Q: What does hybrid DFT (HSE06) give for O on the N site (ON) in cubic BN (charge 0, spin 1/2, about Td symmetry, nucleus: B with 3 N at 1.53 Å and 1 O at 1.65 Å, with the most spin, mean of 4 alike) (remark: this charge is never the stable one; may not be the lowest state of this charge; not fully relaxed; the cell is far too small for this state; in a test radical the isotropic part was over 25% off the all-electron value)?
A: The boron-11 hyperfine tensor eigenvalue closest to zero is 0.85 MHz, the intermediate-magnitude principal value of the ¹¹B hyperfine tensor is 0.85 MHz, the principal ¹¹B hyperfine coupling constant with the largest absolute value is 9.09 MHz and the core polarisation term of the ¹¹B isotropic HFCC is -4.25 MHz.